* ZnIn7 (Fm-3m): r2SCAN formation energy 0.06 eV/atom
* KAc2US6 (R3): r2SCAN+rVV10 shifted to the HSE06 gap refractive index at long wavelengths 2.20, electronic permittivity 4.84, refractive index at 589 nm 2.31, birefringence at long wavelengths 0.026, birefringence at 589 nm 0.027, Abbe number 14
* Li2YUF8 (I-4): r2SCAN+U field gradient Vzz (Y) -2.55 ×10²¹ V/m², field gradient's asymmetry (Y) 0.00
* Ba2GaGe3 (Fmmm): r2SCAN wavelength (dip in reflectance) 670 nm, reflectance (dip in reflectance) 33 %
* GaCl2 (Pnna): r2SCAN+rVV10 bulk modulus 17 GPa
* Ti4V(PO4)6 (R-3): r2SCAN+U electron effective mass 15.00 m_e
* Ba2NdMoO6 (P-1): r2SCAN+U quadrupole coupling size (Mo) 3.53 MHz, highest NQR line (Mo) 1.06 MHz
* KZnBP2O8 (C2/c): r2SCAN calculated least direct gap 5.57 eV